Computed values

| Formula | Symmetry | Method | Plasma frequency [eV] | Rms Fermi velocity [×10⁵ m/s] | Resistivity times mean free path [×10⁻¹⁶ Ω m²] | Lowest plasma frequency [eV] | Highest plasma frequency [eV] | Resistivity times mean free path along best axis [×10⁻¹⁶ Ω m²] |
|---|---|---|---|---|---|---|---|---|
| Pd$_2$MgLa$_3$ | #123 | r²SCAN | 3.92 | 4.35 | 14.7 | 3.58 | 4.08 | 13.7 |
| GaIn$_3$Rh$_3$ | #166 | r²SCAN | 3.83 | 4.20 | 16.5 | 3.79 | 3.85 | 16.5 |
| Y6In5Sn | Immm | r²SCAN | 3.68 | 5.20 | 22.0 | 3.47 | 3.88 | 19.8 |
| InRhSc | #62 | r²SCAN | 3.41 | 4.84 | 21.3 | 2.34 | 4.63 | 12.3 |